First-principles data

Q: What does r2SCAN give for the (111) antiphase boundary in cubic GaNi$_3$ in Pm$\bar{3}$m, #221 (1/2[1$\bar{1}$0] shift, after a sideways translation away from the ideal geometry) (remark: this method missed its lab check)?
A: The fault energy is 97.5 mJ/m².

Q: What does transition-state theory with Eckart tunneling on PW6B95-D3(BJ)//ωB97X-D3(BJ) give for the reaction of TiBr$_4$ with CH$_3$OH to form Ti(CH$_3$O)Br$_3$ and HBr in the gas phase (remark: the same calculation in ωB97M-V missed its lab check on rates)?
A: The log10 of the rate constant in cm³ molecule⁻¹ s⁻¹ (100 °C, high-pressure limit) is -17.2, the log10 of the rate constant in cm³ molecule⁻¹ s⁻¹ (200 °C, high-pressure limit) is -16.4, the log10 of the rate constant in cm³ molecule⁻¹ s⁻¹ (300 °C, high-pressure limit) is -15.9 and the log10 of the rate constant in cm³ molecule⁻¹ s⁻¹ (400 °C, high-pressure limit) is -15.5.

Q: What does r2SCAN ΔSCF on r2SCAN+rVV10 geometries give for a Cl atom (bonded to Al; accepting an H bond from O) of intact adsorbed AlMe2Cl on amorphous SiO$_2$ with 4.1 OH groups/nm² (surface coverage 0.69 nm⁻²) (remark: its lab check passed, but had no case like this; one small patch, and a learned potential made the glass; the surface is metastable, as it has a lower form)?
A: The core-level Cl 2p3/2 binding energy (from the vacuum level of the adsorbate-free surface, calibrated to one measured line) is 204.29 eV.

Q: What does r2SCAN+rVV10 give for the reaction N-H* + MoCl5 → N-MoCl4* + HCl at a full inhibitor layer of benzenethiol (bound by PhSH + NH2* → C6H5S* + NH3; 3.4 per nm²) on non-crystalline Si$_3$N$_4$ with 4.3 surface NH$_2$ and 4.3 surface NH per square nanometer (1.16 nm² surface unit cell) (remark: not checked against measurements; its edge-sharing tetrahedra may be unusually reactive; one patch of a glass that a learned potential made; the slab has a lower form)?
A: The transition-state energy (relative to the separated reactants) is 2.07 eV, the activation barrier (from the adsorbed state) is 2.66 eV, the shift of the transition-state energy by the inhibitor (inhibited less uninhibited surface, each at its best site) is 3.06 eV, the reaction energy (from the separated reactants to the adsorbed products) is 1.81 eV and the reaction energy (from the separated reactants to the separated products) is 1.35 eV.

Task: estimate the r2SCAN result for substitutional Cl at the O site in a-InGaZnO with In:Ga:Zn = 2:1:1 (host O site (original neighbors: Ga 1.84 Å, Zn 1.86 Å, In 2.14 Å), Fermi level: CBM, references: 1/2 Cl$_2$, 1/2 O$_2$) (remark: a learned potential made the glass; not checked against measurements; one site in one model; includes a lasting rearrangement of the glass).
Answer: formation energy (charge +1) 0.84 eV

Task: estimate the r2SCAN result for an unsupported (100) film with a thickness of 0.54 nm, made of cubic Cu (copper) in Fm$\bar{3}$m, #225 (number of atomic layers: 3, T: 300 K, transport axis: [011]) (remark: not checked against measurements).
Answer: ballistic conductance per width (Fermi level shifted by -0.2 eV) 8.84 G₀/nm, ballistic conductance per width (Fermi level shifted by -0.1 eV) 8.91 G₀/nm, ballistic conductance per width (Fermi level shifted by +0.1 eV) 9.02 G₀/nm and ballistic conductance per width (Fermi level shifted by +0.2 eV) 9.06 G₀/nm

Task: estimate the r2SCAN + spin-orbit coupling + Boltzmann transport result for CrB-type AlZr in Cmcm, #63 (remark: the same calculation in r2SCAN missed its lab check).
Answer: phonon-limited resistivity at 373 K (along a) 23.0 μΩ cm, phonon-limited resistivity at 373 K (along b) 59.6 μΩ cm, phonon-limited resistivity at 373 K (along c) 51.3 μΩ cm and phonon-limited resistivity at 373 K (averaged over directions) 37.6 μΩ cm

Q: What does r2SCAN give for an added Mo atom in a-GeSe$_2$ (charge state 0, averaged over the lowest-energy site in each cell) (remark: a learned potential made the glass; the guest binds to a flaw of the glass in some cells)?
A: The Bader charge of Mo is 1.15 e and the net spin moment is 0.7 μB.